DFT results

MoW<sub>3</sub>Rh<sub>8</sub> (space group P-1, triclinic)
functional: MACE-MPA-0 (machine-learned potential)
formation energy per atom: -0.23 eV per atom

CsGaTe2 (space group Ama2), +2.25% shear strain between [100] and [001]
functional: HSE06
theoretical band-gap energy: 2.29 eV